DFT results

| compound | symmetry | system | theory | ΔE_f without atomic relaxation [eV] | ΔM_tot [Bohr magnetons] |
|---|---|---|---|---|---|
| Mo3RhB3 | Cmcm, orthorhombic | V(Rh)^{0}, at the Rh-rich extreme | r²SCAN | 2.20 | 0.0 |